| Formula | Symmetry | Case | Theory | Closest B-Cu contact [Å] |
|---|---|---|---|---|
| cubic Cu | Fm-3m, #225 | Mn_Cu-B_i pair, 108-site supercell, pair separation 2.06 Å, 4 common host neighbors, B coordinated by 5 Cu | r²SCAN | 1.91 |